First-principles data

Task: estimate the DFT-LDA result for the tantalum tungsten molybdenum selenide Ta₂WMoSe₈ (Pmm2) ((010) biaxial strain, ε = +3.6%).
Answer: volume 21 Å³ per atom

Q: What does MACE-MPA-0 (machine-learned potential) give for AsNbO₄ (Pna2₁) (uniaxial strain ∥ [001]: +0.8%)?
A: The volume is 14 Å³ per atom.

Q: What does r²SCAN give for SrZn2PAs (P3m1)?
A: The computed band gap is 1.0 eV.

Q: What does MACE-MPA-0+D3(BJ) (machine-learned potential) give for InGa₃Se₂S₂ (P3m1) (uniaxial strain ∥ [11̄00]: +3%)?
A: The lowest optical phonon at the zone centre (negative if imaginary) is 24.12 cm⁻¹.

Q: What does GFN1-xTB (tight binding) give for the tungsten molybdenum sulfide WMoS₄ (Cm)?
A: The volume is 17 Å³ per atom.

Q: What does GGA-PBE give for the tungsten chromium nitride W₄CrN₅ (I4/m) (at 3 GPa)?
A: The density of states within about 0.2 eV of the Fermi level is 0.285 states/eV per atom, the spin polarisation near the Fermi level is 22.12 % and the largest spin moment on one atom is 3.121 μB.

Task: estimate the GGA-PBE result for SiO2 (Fd-3m) (at 1.5 GPa) (remark: doubtful).
Answer: hole mass (harmonic mean over directions) 1.577 m_e

Q: What does DFT-LDA give for a sheet of In2SbAsSe3Te3?
A: The computed smallest direct gap is 0.658 eV.

Q: What does PET-OMAD-S (machine-learned potential) give for CdZnSSe (P3m1) (at 1 GPa)?
A: The lowest optical phonon at the zone centre (negative if imaginary) is 32.89 cm⁻¹.

Q: What does GGA-PBEsol give for the lanthanum yttrium titanium oxide LaYTi₂O₆ (P4/mmm)?
A: The lattice constant a is 3.875 Å, the lattice constant c is 7.740 Å, the density is 5.993 g/cm³ and the mean distance to the nearest neighbour is 2.088 Å.

Task: estimate the HSE06@PBE result for In₃SbS₃ (R3c) (using the Ag₃SbS₃ cell parameters).
Answer: computed smallest direct gap 1.699 eV

Task: estimate the DFT-LDA result for corundum-type indium oxide ([11̄00], [0001] shear strain component = +1.5%) (remark: doubtful).
Answer: hole mass (harmonic mean over directions) 1.579 m_e